Computed values

At the r2SCAN level, a-Ni48B29P23 (at.%) (remark: a learned potential made the glass; this method failed its lab check) shows an overall thermal conductivity λ at 300 K of 4.19 W/(m K), an electronic thermal conductivity at 300 K of 3.55 W/(m K) and a κ_ph at 300 K of 0.64 W/(m K). According to r2SCAN, amorphous Zr73Al27 alloy (at.%) (remark: a learned potential made the glass; this method failed its lab check) has an overall thermal conductivity λ at 300 K of 4.71 W/(m K), an electronic thermal conductivity at 300 K of 4.20 W/(m K) and a κ_ph at 300 K of 0.52 W/(m K). At the r2SCAN level, amorphous Ti39Zr32W29 alloy (at.%) (remark: a learned potential made the glass; some cells are partly ordered; this method failed its lab check) shows an overall thermal conductivity λ at 300 K of 5.50 W/(m K), an electronic thermal conductivity at 300 K of 4.95 W/(m K) and a κ_ph at 300 K of 0.56 W/(m K). According to r2SCAN, amorphous Ti30Ta23W15B32 alloy (at.%) (remark: a learned potential made the glass; this method failed its lab check) has an overall thermal conductivity λ at 300 K of 4.26 W/(m K), an electronic thermal conductivity at 300 K of 3.82 W/(m K) and a κ_ph at 300 K of 0.44 W/(m K). According to r2SCAN, a-W55Si21P24 (at.%) (remark: a learned potential made the glass; this method failed its lab check) has an overall thermal conductivity λ at 300 K of 3.75 W/(m K), an electronic thermal conductivity at 300 K of 3.31 W/(m K) and a κ_ph at 300 K of 0.44 W/(m K). According to r2SCAN, amorphous Zr51Ta19Cu10P20 alloy (at.%) (remark: a learned potential made the glass; this method failed its lab check) has an overall thermal conductivity λ at 300 K of 4.33 W/(m K), an electronic thermal conductivity at 300 K of 3.87 W/(m K) and a κ_ph at 300 K of 0.46 W/(m K). At the r2SCAN level, amorphous Ca60Al40 alloy (at.%) (remark: a learned potential made the glass; this method failed its lab check) shows an overall thermal conductivity λ at 300 K of 3.58 W/(m K), an electronic thermal conductivity at 300 K of 3.16 W/(m K) and a κ_ph at 300 K of 0.42 W/(m K). At the r2SCAN level, amorphous Ni55Ta17W5P23 alloy (at.%) (remark: a learned potential made the glass; this method failed its lab check) shows an overall thermal conductivity λ at 300 K of 4.41 W/(m K), an electronic thermal conductivity at 300 K of 3.85 W/(m K) and a κ_ph at 300 K of 0.56 W/(m K). At the r2SCAN level, amorphous Ti65Al17P18 alloy (at.%) (remark: a learned potential made the glass; this method failed its lab check) shows an overall thermal conductivity λ at 300 K of 4.32 W/(m K), an electronic thermal conductivity at 300 K of 3.51 W/(m K) and a κ_ph at 300 K of 0.81 W/(m K). At the r2SCAN level, amorphous Ca55Mg45 (remark: a learned potential made the glass; this method failed its lab check) shows an overall thermal conductivity λ at 300 K of 11.6 W/(m K), an electronic thermal conductivity at 300 K of 11.2 W/(m K) and a κ_ph at 300 K of 0.44 W/(m K). At the r2SCAN level, amorphous La50Ni44P6 alloy (at.%) (remark: a learned potential made the glass; this method failed its lab check) shows an overall thermal conductivity λ at 300 K of 3.79 W/(m K), an electronic thermal conductivity at 300 K of 3.47 W/(m K) and a κ_ph at 300 K of 0.32 W/(m K). At the r2SCAN level, amorphous Ti53Zr47 alloy (at.%) (remark: a learned potential made the glass; some cells are partly ordered; this method failed its lab check) shows an overall thermal conductivity λ at 300 K of 5.15 W/(m K), an electronic thermal conductivity at 300 K of 4.48 W/(m K) and a κ_ph at 300 K of 0.67 W/(m K). According to r2SCAN, a-Mo57Zn19N24 (at.%) (remark: a learned potential made the glass; this method failed its lab check) has an overall thermal conductivity λ at 300 K of 4.44 W/(m K), an electronic thermal conductivity at 300 K of 3.76 W/(m K) and a κ_ph at 300 K of 0.68 W/(m K). At the r2SCAN level, amorphous W70Si20P10 alloy (at.%) (remark: a learned potential made the glass; this method failed its lab check) shows an overall thermal conductivity λ at 300 K of 4.71 W/(m K), an electronic thermal conductivity at 300 K of 4.21 W/(m K) and a κ_ph at 300 K of 0.49 W/(m K). According to r2SCAN, amorphous Ni65Ta30B5 alloy (at.%) (remark: a learned potential made the glass; some cells are partly ordered; this method failed its lab check) has an overall thermal conductivity λ at 300 K of 5.05 W/(m K), an electronic thermal conductivity at 300 K of 4.45 W/(m K) and a κ_ph at 300 K of 0.60 W/(m K). At the r2SCAN level, amorphous Cu64La23Ti13 alloy (at.%) (remark: a learned potential made the glass; this method failed its lab check) shows an overall thermal conductivity λ at 300 K of 5.02 W/(m K), an electronic thermal conductivity at 300 K of 4.62 W/(m K) and a κ_ph at 300 K of 0.41 W/(m K). According to r2SCAN, amorphous Ti55Al27Nb18 alloy (at.%) (remark: a learned potential made the glass; some cells are partly ordered; this method failed its lab check) has an overall thermal conductivity λ at 300 K of 4.68 W/(m K), an electronic thermal conductivity at 300 K of 3.97 W/(m K) and a κ_ph at 300 K of 0.71 W/(m K). At the r2SCAN level, amorphous W80Ni20 alloy (at.%) (remark: a learned potential made the glass; some cells are partly ordered; this method failed its lab check) shows an overall thermal conductivity λ at 300 K of 5.89 W/(m K), an electronic thermal conductivity at 300 K of 5.28 W/(m K) and a κ_ph at 300 K of 0.60 W/(m K). According to r2SCAN, amorphous Ni63Al29Ta8 alloy (at.%) (remark: a learned potential made the glass; some cells are partly ordered; this method failed its lab check) has an overall thermal conductivity λ at 300 K of 6.06 W/(m K), an electronic thermal conductivity at 300 K of 5.38 W/(m K) and a κ_ph at 300 K of 0.68 W/(m K). At the r2SCAN level, amorphous Zr62Ni21Cu17 alloy (at.%) (remark: a learned potential made the glass; this method failed its lab check) shows an overall thermal conductivity λ at 300 K of 5.15 W/(m K), an electronic thermal conductivity at 300 K of 4.53 W/(m K) and a κ_ph at 300 K of 0.63 W/(m K). At the r2SCAN level, amorphous Mo60B40 (remark: a learned potential made the glass; this method failed its lab check) shows an overall thermal conductivity λ at 300 K of 5.64 W/(m K), an electronic thermal conductivity at 300 K of 4.93 W/(m K) and a κ_ph at 300 K of 0.71 W/(m K). According to r2SCAN, amorphous Zr51Mo49 alloy (at.%) (remark: a learned potential made the glass; this method failed its lab check) has an overall thermal conductivity λ at 300 K of 6.29 W/(m K), an electronic thermal conductivity at 300 K of 5.61 W/(m K) and a κ_ph at 300 K of 0.68 W/(m K). At the r2SCAN level, a-W64N36 (at.%) (remark: a learned potential made the glass; this method failed its lab check) shows an overall thermal conductivity λ at 300 K of 3.71 W/(m K), an electronic thermal conductivity at 300 K of 3.18 W/(m K) and a κ_ph at 300 K of 0.53 W/(m K). At the r2SCAN level, a-Mo34W16Si10B40 (at.%) (remark: a learned potential made the glass; this method failed its lab check) shows an overall thermal conductivity λ at 300 K of 4.76 W/(m K), an electronic thermal conductivity at 300 K of 4.21 W/(m K) and a κ_ph at 300 K of 0.55 W/(m K). According to r2SCAN, amorphous Ni66Si8B15P11 alloy (at.%) (remark: a learned potential made the glass; this method failed its lab check) has an overall thermal conductivity λ at 300 K of 5.51 W/(m K), an electronic thermal conductivity at 300 K of 4.72 W/(m K) and a κ_ph at 300 K of 0.80 W/(m K). According to r2SCAN, amorphous W75Hf11Ni8Si6 (remark: a learned potential made the glass; some cells are partly ordered; this method failed its lab check) has an overall thermal conductivity λ at 300 K of 5.26 W/(m K), an electronic thermal conductivity at 300 K of 4.71 W/(m K) and a κ_ph at 300 K of 0.54 W/(m K). According to r2SCAN, amorphous Mo61Ti26Al13 (remark: a learned potential made the glass; some cells are partly ordered; this method failed its lab check) has an overall thermal conductivity λ at 300 K of 6.08 W/(m K), an electronic thermal conductivity at 300 K of 5.38 W/(m K) and a κ_ph at 300 K of 0.69 W/(m K). According to r2SCAN, a-Zr50Ir10N40 (at.%) (remark: a learned potential made the glass; this method failed its lab check) has an overall thermal conductivity λ at 300 K of 2.47 W/(m K), an electronic thermal conductivity at 300 K of 1.86 W/(m K) and a κ_ph at 300 K of 0.61 W/(m K).